Crystal & Symmetry & System & Theory & Remark & ²⁷Al quadrupolar coupling constant [MHz] & ∫(ρ↑ − ρ↓) dV over the atom's Voronoi cell [electrons] \\
\hline
wurtzite AlN & P6$_3$mc & B$_\text{Al}$–N$_\text{i}$, charge +1, spin 1, about Cs symmetry, nucleus: Al with 4 N at 1.84 to 1.89 Å, 2.66 Å from the atom with the most spin, mean of 2 alike & DD-PBE0 on HSE06 geometries & the ground state is unsure & 12.4 & 0.028 \\
alpha-Al$_2$O$_3$ & - & Hf$_\text{Al}$–V$_\text{Al}$, charge -3, spin 1/2, about C1 symmetry, nucleus: Al with 6 O at 1.83 to 1.99 Å, 2.92 Å from the atom with the most spin & DD-PBE0 on HSE06 geometries & - & 2.48 & 0.008 \\